Nb2Mo [P4/mmm] by HSE06 -> electronic density of states near the Fermi level (within about 0.4 eV) 0.799 states/eV per atom, max. Γ phonon freq. (computed cell) 258.1 cm⁻¹
Nb5VC6 [P-3m1] by LDA -> electronic density of states near the Fermi level (within about 0.4 eV) 0.413 states/eV per atom